We ran r2SCAN on B2 TaMo and found that its formation energy from the elements is -0.20 eV atom⁻¹.
When the (01-15) surface of CoNiSi4 (#166) (nonmagnetic calculation) is calculated with r2SCAN, the surface energy σ is 1.74 J m⁻².
When LaCu3Si2 (C2/m) is calculated with r2SCAN, the incompressibility is 113 GPa.
We ran r2SCAN on Pb4SnTeS4 (#160) and found that its theoretical density is 7.21 g/cm³, its energy relative to competing phases is 29 meV/atom and its E_coh is 3.42 eV atom⁻¹.
We ran r2SCAN on monoclinic Nb12O29 (remark: the magnetic order is undecided) and found that its maximum on-site magnetic moment is 0.10 μB, its magnetization is 0.03 T, its unsigned degree of spin polarisation at E_F is 57 % and its energy of the lowest non-ferromagnetic order relative to the ferromagnetic state is 7 meV per magnetic atom.
We ran a search for surface states (r²SCAN) on wurtzite-stannite Cu2HgSiSe4 (remark: may differ on a face or cut of like energy; a narrow gap among heavy atoms, without spin-orbit coupling) and found that its calculated energy depth to which empty surface states extend into the bandgap is 0.00 eV, its calculated energy by which filled surface states extend into the bandgap is 0.00 eV and its calculated combined extension of occupied and unoccupied surface states into the gap is 0.00 eV.
When MgZn2S3 (#36) is calculated with HSE06, the formation energy from the elements is -1.17 eV atom⁻¹.
When a dilute B solute in Zr4C3 (C2/m) is calculated with r2SCAN, the boron heat of solution is -1.27 eV, the solution energy of B at the solubility limit is 0.21 eV and the volume change per B solute atom is 3.6 Å^3.
We ran r²SCAN+rVV10 on PbSnTe2 (R-3m) and found that its atomic volume is 33.1 Å^3/atom.
We ran r²SCAN+rVV10 on Na2ZrI6 (#148) and found that its theoretical density is 4.41 g/cm³, its energy relative to competing phases is -3 meV/atom and its E_coh is 3.13 eV atom⁻¹.
We ran r2SCAN on the (213) surface of TiBe4 (I4/mmm) and found that its work function Φ is 4.09 eV.
When Zr2AlN MAX phase is calculated with r²SCAN+rVV10, the formation energy from the elements is -1.24 eV atom⁻¹.
When the (013) surface of W2Si (#70) is calculated with r2SCAN, the surface energy σ is 2.68 J m⁻².
When the (104) surface of SrIr2Ge2 (I4/mmm) is calculated with LDA, the surface energy σ is 1.40 J m⁻².
We ran HSE06 on Zn2Ti3O8 (#212) and found that its calculated bandgap energy is 4.42 eV.
When the (201) surface of Hf2NbGe2 (#127) is calculated with r2SCAN, the surface energy σ is 2.03 J m⁻².
When tin-site manganese (MnSn) in α-PbO2-type SnO2 is calculated with r²SCAN, against HSE06's band edges, the donor ionization energy is 2.16 eV and the energy depth of the deepest Mn-related level is 0.97 eV.
We ran r2SCAN on Bi7ScV24O72 (#5) and found that its calculated bandgap energy is 2.73 eV.
When In2Te5O13 (#2) is calculated with r²SCAN+rVV10, the incompressibility is 52 GPa.
In experiments on GeSe3 (amorphous), the optical gap is 2.09 eV (film, PECVD, as-deposited, contains hydrogen, Tauc plot). When GeSe3 (#11) (against: water) is calculated with G₀W₀@r²SCAN, the calculated G0W0 band gap is 0.50 eV.
We ran BEEF-vdW, on RPBE's structures on the (111) surface of Co19Si8B4 (#5) and found that its BEEF-vdW oxygen adsorption energy E_ads is -1.01 eV.
When Pt3Cu4Zn (#71) is calculated with r2SCAN, the incompressibility is 197 GPa.
We ran HSE06 on AgCuIn2S4 (#82) and found that its calculated bandgap energy is 1.28 eV.
We ran r2SCAN on Y16NiRu15O48 (#2) and found that its atomic volume is 11.4 Å^3/atom.